Computed values

r2SCAN+rVV10 predicts that trigonal MgTe (magnesium telluride) (space group P3̄m1) (element: Te) has an energy of a vacancy of Te in a face of 3.70 eV.
r²SCAN predicts that tetragonal NaCa₃Dy₂Ru₆AlSi₅ (space group P4mm) has a formation energy of -0.70 eV/atom.
GGA-PBEsol gives orthorhombic YFeO₃ (space group Pnma) a density of 5.84 g/cm³ and an energy above competing phases of 9 meV/atom. When it is measured, the density is 5.667 g/cm³ (perovskite, from unit-cell volume).
r²SCAN predicts that Li2HfN2 (space group P63mc) has a density of 7.27 g/cm³ and a cohesive energy of 5.14 eV/atom.